Calculated properties

When a single Mo adatom on the Ru(0001) surface whose outermost layer is one-quarter Pb is calculated with transition-state theory on RPBE with PBEsol's prefactor (remark: not checked against measurements; the adatom is metastable, as it's lower once it enters or rearranges the surface; the added element's arrangement is assumed), the jump rate per path along the easiest diffusion direction at 25 °C is 6.1e-18 s⁻¹, the jump rate per path along the easiest diffusion direction at 100 °C is 6e-12 s⁻¹, the jump rate per path along the easiest diffusion direction at 250 °C is 4e-05 s⁻¹ and the jump rate per path along the easiest diffusion direction at 400 °C is 0.25 s⁻¹.